Simulation summary

gas-phase reaction InMe2(NHiPr) → InMe2(NH2) + propene | CCSD(T)//PBE0-D3(BJ) (remark: not checked against measurements) | ΔH_298K for the reaction: 64.1 kJ mol⁻¹
gas-phase reaction Ti(OMe)4 → TiH(OMe)3 + HCHO | ωB97M-V//PBE0-D3(BJ) (remark: not checked against measurements; the saddle lies below the separated products) | one-step enthalpy of the transition state relative to the reactants at 298 K: 223.0 kJ mol⁻¹ | activation Gibbs energy ΔG‡ at 298 K and 1 bar for a single step: 228 kJ mol⁻¹ | activation Gibbs energy ΔG‡ at 500 K and 1 bar for a single step: 227 kJ mol⁻¹ | activation Gibbs energy ΔG‡ at 700 K and 1 bar for a single step: 225 kJ mol⁻¹
migration of C along a Σ3 [1-10](111) symmetric tilt grain boundary in fcc-Rh | DFT-PBEsol (remark: the same calculation in r2SCAN missed its lab check) | activation energy Q for diffusion parallel to [1-10], incl. any defect formation: 1.58 eV | activation energy Q for diffusion parallel to [11-2], incl. any defect formation: 1.58 eV | activation energy in the easiest direction minus the bulk value: -0.24 eV | activation energy of the triple product sδD_gb minus that of bulk diffusion (easiest direction): -0.24 eV
dissociation of [CrF4(H2O)2]⁻ into [CrF4(OH)(H2O)]²⁻ and H⁺ in water | ωB97M-V/C-PCM//B3LYP-D4 with no outer waters and a literature proton hydration energy (remark: the same calculation in ωB97M-V/SMD missed its lab check) | pKa value at 25 °C: 14.1
a (111) superlattice of perovskite SrTiO3 and SrHfO3, 1 and 1 cation planes in turn, stress-free, space group P21/c | DD-PBE0 on r2SCAN+rVV10 geometries (remark: not checked against measurements) | theoretical VBM–CBM gap: 4.58 eV
layered hexagonal (held flat) GaN with La on 16.7% of the cation sites, clamped to the wurtzite phase's (0001) plane at -2% biaxial strain, one quasi-random Ga40La8N48 cell | DFT (LDA) (remark: not checked against measurements) | cell parameter a: 3.219 Å | c-axis lattice constant: 5.805 Å
monoclinic HfO2 (P21/c), Ni on Hf's site, net spin 2 μB at charge +2 and 1 μB at charge +1 | HISS (remark: the same atoms are lower as another defect; such values missed their lab check) | luminescence band width at 0 K for capture of an electron by the defect with charge +2: 0.54 eV
the reaction Ti(CH3CH(CH3)O)4(g) + Si2Cl6(g) + H2(g) → TiSi2(s) + 4 CH3C(CH3)O(g) + 6 HCl(g) | optB88-vdW//rev-vdW-DF2 (remark: this method missed its lab check, putting depositions too far uphill) | reaction energy (electronic): 10.67 eV | reaction free energy at 200 °C with each gas at 1 bar: 4.76 eV | reaction free energy at 300 °C with each gas at 1 bar: 3.68 eV | reaction free energy at 400 °C with each gas at 1 bar: 2.61 eV